First-principles data

hexagonal Mg4As2Te (P63/mmc) | r²SCAN | volume 22.7 Å³ per atom
orthorhombic ordered SmGe0.5Si0.5 (Amm2) | r²SCAN | volume 23.7 Å³ per atom
GaHfSe3 (P63/mmc) | r²SCAN+rVV10 | volume 24.9 Å³ per atom
orthorhombic SiAs2O5 (Pbcm) | HSEsol | volume 16.1 Å³ per atom
tetragonal Ni-Pt compound NiPt3 (P4/mmm) | r²SCAN | volume 14.2 Å³ per atom
hexagonal copper antimonide (Cu10Sb3) (P63/m) | r²SCAN | volume 14.2 Å³ per atom
Ca2ZnO3 (Cmc21) | r²SCAN | volume 14.7 Å³ per atom
scheelite-type HoAsO4 | r²SCAN+rVV10 | volume 11.3 Å³ per atom